DFT results

wurtzite GaN, nearest-neighbor P_{N}–N_{i} pair, charge 0, spin 1/2, about Cs symmetry, nucleus: Ga with 4 N at 1.91 to 1.96 Å, 4.7 Å from the atom with the most spin, mean of 2 alike by HSE06 hybrid DFT (remark: the isotropic part lacks core polarization) => ⁶⁹Ga A-tensor eigenvalue of least magnitude 21.8 MHz, intermediate-magnitude principal value of the ⁶⁹Ga hyperfine tensor 21.9 MHz, ⁶⁹Ga A-tensor eigenvalue of largest magnitude 28.3 MHz